With DFT (LDA), we obtain for In_Sn in PbSnF4 (C222_1) (1/4 substitution) (remark: doubtful: it includes the strain energy of another functional's geometry) a ΔE_sub of 0.8 eV.
Calculations on Sn_Sb in InAlSb2 (P-4m2) (1/16 substitution) with DFT-PBEsol (remark: doubtful) yield a ΔE_sub of 0.7 eV.
Calculations on In substituting for W in NbWSe4 (P-6m2) (1 in 4) with DFT (LDA) (remark: doubtful: it includes the strain energy of another functional's geometry) yield a ΔE_sub of 3.9 eV.
With DFT (r2SCAN), we obtain for As_Ge (9-fold site) in Pd6Ge2Si (P3) (1/6 substitution) (remark: doubtful: it includes the strain energy of another functional's geometry) a ΔE_sub of 0.3 eV.
With PET-OMat-S (machine-learned potential), we obtain for Pb_Al in Sr2AlTaO6 (C2/m) (1/4 substitution) a ΔE_sub of 8.3 eV.
Calculations on C_N (next to 4 Ga) in Ga3AlN2P2 (Cm) (1/8 substitution) with DFT-PBEsol yield a ΔE_sub of 2.0 eV.
Calculations on In substituting for Al in GaAlPAs (Pmm2) (1 in 8) with DFT (r2SCAN) yield a ΔE_sub of 0.7 eV.
Calculations on Pb substituting for Ga in InGaAsSb (P3m1) (1 in 9) with DFT-PBEsol yield a ΔE_sub of 0.7 eV.
Calculations on S substituting for As (site 2 of 2) in Ga7As4Sb3 (R3) (1 in 8) with r2SCAN+rVV10 (remark: doubtful) yield a ΔE_sub of 0.1 eV.
Calculations on Ru_Co in CoNiSi4 (R-3m) (1/4 substitution) with revPBE yield a ΔE_sub of 0.7 eV.
With DFT-PBE, we obtain for Cl_Se (site 2 of 5) in Hf3ZrSe5Te3 (Pm) (1/10 substitution) (remark: doubtful: it includes the strain energy of another functional's geometry) a ΔE_sub of -0.4 eV.
Calculations on Ga_Si in alpha-SrSi2 (1/16 substitution) with DFT-PBEsol (remark: doubtful) yield a ΔE_sub of -0.2 eV.
Calculations on a vanadium atom occupying a tungsten lattice site (next to 6 S) in W2S3Se (P3m1) (biaxial ε_∥ = +1% on (0001), doping level 1/8) with DFT (LDA) (remark: doubtful: it includes the strain energy of another functional's geometry) yield a ΔE_sub of -0.4 eV.
With MACE-MPA-0 (machine-learned potential), we obtain for Sb_Ge in Pd4Al3Ge (R3) (1/4 substitution) a ΔE_sub of 0.5 eV.
Calculations on Ga_Al in NiAl2 (I4/mmm) (1/18 substitution) with DFT-PBEsol yield a ΔE_sub of 0.2 eV.
With MACE-MPA-0 (machine-learned potential), we obtain for N_O (site 1 of 3) in ZnSe2O5 (Pbcn) (1/20 substitution) a ΔE_sub of 3.4 eV.